At the PBE+D3(BJ) level, hexagonal AlBN2 (P-6m2, hexagonal) (P = 0.5 GPa) (remark: doubtful) shows a hole effective mass (harmonic mean over directions) of 1.876 m0.
At the PBEsol level, rhombohedral AuZn (R-3m, rhombohedral) shows a density of states N(E) averaged over approximately E_F ± 0.2 eV of 0.304 states/eV per atom and a mean carrier speed at the Fermi energy of 10.86 10⁵ m/s.